Computed values

LDA run on Zr2RuZn3 (R-3m), neutral Zn vacancy, 24-atom cell finished: density of electronic states g(E) within roughly 0.4 eV on either side of the Fermi level = 0.922 states/eV per atom
HSE06 run on Cd2Zn4S3Se3 (P3m1), neutral S interstitial, 48-atom cell, from the pure elements finished: defect formation energy = 1.63 eV
r²SCAN run on monoclinic Hg8S6TeSe (Pm) finished: mean atomic volume = 27.7 Å3/atom
r²SCAN run on cubic beryllium cadmium telluride (BeCd3Te4) (P-43m) finished: unit-cell edge length a = 6.330 Å
LDA run on ScIr2NiB (P4/mmm), neutral Ni-on-Ir antisite, 30-atom cell, from the pure elements (remark: doubtful: it includes the strain energy of another functional's geometry) finished: defect formation energy = 0.61 eV
r²SCAN run on cubic Sr4PoS3 (Pm-3m) finished: longitudinal wave velocity of the polycrystalline aggregate = 4.356 km/s, shear sound speed (polycrystalline) = 2.588 km/s, elastic-constant Debye temperature T_D = 271.5 K
MACE-MPA-0 (machine-learned potential) run on WPtNi2 (I-4m2), (100) surface, 3.6 Å film finished: γ_surf = 2.26 J/m^2
PBEsol run on W-Ir-Al compound WIr2Al, (110) film, about 10 Å thick, with Cu for the outermost Al finished: work function φ = 5.07 eV
r2SCAN+D3(BJ)-ATM run on hexagonal Ti-Cu-Ga compound Ti6CuGa2 (P-62m), neutral vacancy on the titanium sublattice (V_{Ti}) (12-fold site), 27-atom cell, from the pure elements finished: defect formation energy = 2.57 eV
r2SCAN0 run on triclinic Cd3ZnS3Te (P1), antimony substitutional on cadmium (Sb_{Cd}) (site 2 of 6), 1 in 12 finished: calculated energy separation between the highest filled and lowest empty states = 1.563 eV, net μ_spin per cell = 1 μB, maximum site-projected spin moment = 0.334 μB
HSE06 run on orthorhombic silver nickel gallium fluoride (Ag2NiGaF8) (Cmmm), (010) facet, 11.1 Å film (remark: doubtful) finished: electron affinity (EA) = 7.64 eV
r²SCAN run on Cd2HgZn5S8 (Cm) finished: calculated largest energy gap near the Fermi level = 1.743 eV, calculated energy separation between the highest filled and lowest empty states = 1.743 eV
PET-MAD-S 1.6+D3(BJ) (machine-learned potential) run on Ge4Te3SSe4 (P1) finished: mean atomic volume = 29.8 Å3/atom
r2SCAN+SOC run on orthorhombic Sc-Ag-Al compound Sc4AgAl3 (Pmmm), neutral aluminum-on-scandium antisite (Al_{Sc}) (next to 8 Al), 32-atom cell finished: density of electronic states g(E) within roughly 0.4 eV on either side of the Fermi level = 0.613 states/eV per atom
r2SCAN+SOC run on rhombohedral Mg-Pt-Ag compound Mg4Pt2Ag (R-3m) (remark: doubtful: it includes the strain energy of another functional's geometry) finished: ΔE_f = -0.62 eV per atom
PBEsol run on hexagonal Yb-Mg-Sn compound YbMgSn(10-10) surface (P-62m), 19.5 Å film finished: γ_surf = 1.07 J/m^2
r²SCAN run on Zr2SnGe (Pmc21) finished: density of electronic states g(E) within roughly 0.4 eV on either side of the Fermi level = 0.338 states/eV per atom
HSE06 run on tetragonal calcium palladium gallium germanide (CaPdGa2Ge) (I4mm), (100) facet, 6.2 Å film finished: calculated band gap = 0.00 eV
HSEsol run on IrPtNi3Al5 (P4mm), (110) surface, 6.2 Å film finished: calculated band gap = 0.00 eV
r²SCAN run on tetragonal palladium zinc tin germanide (Pd4Zn2SnGe) (P4/mmm), neutral vacancy on the zinc sublattice (V_{Zn}) (8-fold site), 32-atom cell finished: density of electronic states g(E) within roughly 0.4 eV on either side of the Fermi level = 0.392 states/eV per atom
MACE-MPA-0 (machine-learned potential) run on In3AlP2Sb2 (Cmm2) finished: mean atomic volume = 29.3 Å3/atom
PBEsol run on Sc3FeIn3Ge2 (P-62m), (10-10) surface, 12.2 Å film finished: work function φ = 3.54 eV
r2SCAN-L run on rhombohedral Hf2TaS3Se3 (R3), sheet, 1 layer finished: density of electronic states g(E) within roughly 0.2 eV on either side of the Fermi level = 0.457 states/eV per atom
r2SCAN+SOC run on tetragonal Pd-Au compound Pd5Au (P4/mmm) finished: density of electronic states g(E) within roughly 0.4 eV on either side of the Fermi level = 1.389 states/eV per atom
PBEsol run on orthorhombic hafnium tungsten silicide (HfWSi) (Pnma), (100) facet, 10.3 Å film finished: density of electronic states g(E) within roughly 0.2 eV on either side of the Fermi level = 0.622 states/eV per atom
MACE-MPA-0 (machine-learned potential) run on MoRh3Al2 (P4/mmm), (110) surface, 6.1 Å film finished: γ_surf = 2.10 J/m^2
MACE-MPA-0+D3(BJ) (machine-learned potential) run on monoclinic Mg3Zn5S5Se3 (Pm), lithium substitutional on zinc (Li_{Zn}) (site 4 of 5), 1 in 10 finished: ΔE_sub = -0.08 eV
HSE06+D3(BJ) run on orthorhombic lanthanum iodide (LaI3) (Cmcm), sheet, 3 layers finished: valence band maximum below the vacuum level = 6.54 eV
PBEsol run on tetragonal Ru-Ni-Cu compound Ru2Ni2Cu (I4/mmm) finished: ΔE_f = 0.08 eV per atom
PBEsol run on hexagonal YTlSeTe(11-20) surface (P-6m2), 8.4 Å film finished: valence band maximum below the vacuum level = 4.60 eV
MACE-MPA-0 (machine-learned potential) run on monoclinic magnesium tin zinc oxide (Mg2SnZnO4) (Pm), bismuth substitutional on tin (Bi_{Sn}), 1 in 4 finished: ΔE_sub = 0.59 eV
HSE06 run on orthorhombic CuIrGeS4 (Imma), aluminum substitutional on germanium (Al_{Ge}), 1 in 4 finished: ΔE_sub = -1.18 eV